Simulation summary

formula & symmetry & case & method & remark & result \\
\hline
La2S3 & Pnma & self-trapped electron & r²SCAN+rVV10 & no self-trapped carrier was found & E$_{trap}$ 0.00 eV \\
Sr$_{3}$P$_{14}$ & #14 & electron trapped by its own lattice distortion & DFT (r2SCAN) & - & E$_{trap}$ 0.25 eV; level depth from the CBM (E$_{CBM}$ − E) 1.18 eV; structural distortion energy ΔE$_{dist}$ 0.93 eV; migration barrier 0.25 eV \\
WMoO6 & Amm2 & self-trapped hole & DFT (r2SCAN) & - & E$_{trap}$ 0.24 eV; level energy relative to the VBM (E − E$_{VBM}$) 1.04 eV; structural distortion energy ΔE$_{dist}$ 0.80 eV; migration barrier 0.17 eV \\
La2NBr2F & Ibam & self-trapped hole & DFT (r2SCAN) & - & E$_{trap}$ 0.53 eV; level energy relative to the VBM (E − E$_{VBM}$) 1.30 eV; structural distortion energy ΔE$_{dist}$ 0.77 eV \\